{"formula": "tetragonal MgC2 (magnesium acetylide)", "sg": "P42/mnm", "case": "substitutional ruthenium on the magnesium site (RuMg), doped with 12.5% ruthenium", "xc": "HSE06 hybrid DFT", "calculated largest energy gap near the Fermi level [eV]": 2.989, "calculated energy gap between occupied and unoccupied states [eV]": 2.989}
{"formula": "tetragonal Mg5Pd4Ni(110)", "sg": "P4/mmm", "case": "thickness t = 8.5 Å", "xc": "DFT (PBEsol)", "workfunction [eV]": 4.02}
{"formula": "Hf3Sc3Rh4In6", "sg": "Amm2", "xc": "r2SCAN+rVV10", "density of states within about 0.4 eV of the Fermi energy [states/eV per atom]": 0.522}
{"formula": "monoclinic CaLa2HfO6", "sg": "P21/c", "xc": "HSE06 hybrid DFT", "calculated largest energy gap near the Fermi level [eV]": 6.406, "calculated energy gap between occupied and unoccupied states [eV]": 6.406}
{"formula": "Ti3Ir", "sg": "Immm", "case": "neutral Ti-on-Ir antisite, 36-atom cell, Ti-rich", "xc": "PET-OMat-S (machine-learned potential)", "formation energy [eV]": 0.29}
{"formula": "tetragonal CdSn7O8", "sg": "P4mm", "case": "substitutional lithium on the tin site (LiSn) (site 1 of 7), 1/14 substitution", "xc": "HSE06+D3(BJ)", "substitution energy E_sub [eV]": -1.03}
{"formula": "tetragonal CaNi2Ga2(100)", "sg": "I4/mmm", "case": "thickness t = 6.1 Å", "xc": "DFT (PBEsol)", "surface formation energy [J m-2]": 1.23}
{"formula": "LaCuIn", "sg": "P-62m", "case": "(10-10) surface, 6.4 Å film", "xc": "HSE06 hybrid DFT", "calculated VBM–CBM gap [eV]": 0.00}
{"formula": "tetragonal La5CSe4", "sg": "I4", "xc": "r2SCAN meta-GGA", "length of lattice vector a [Å]": 9.482, "c-axis lattice parameter [Å]": 6.052}
{"formula": "tetragonal Y2RuNi", "sg": "P4/mmm", "xc": "DFT (PBEsol)", "lowest zone-center optical phonon frequency (negative if imaginary) [cm^-1]": 91.08}
{"formula": "tetragonal Ti2Pd2Ag", "sg": "P4/mbm", "xc": "MACE-MPA-0 (machine-learned potential)", "K0 [GPa]": 124}
{"formula": "orthorhombic Fe2GeO5", "sg": "Cmcm", "xc": "DFT (PBEsol)", "density of states within about 0.4 eV of the Fermi energy [states/eV per atom]": 0.550, "spin polarisation in the vicinity of the Fermi level [%]": -34.74, "GH [GPa]": 64.72, "E_VRH [GPa]": 166.9, "highest spin magnetic moment among all atomic sites [μB]": 3.162, "Poisson's ratio (Voigt–Reuss–Hill average)": 0.289}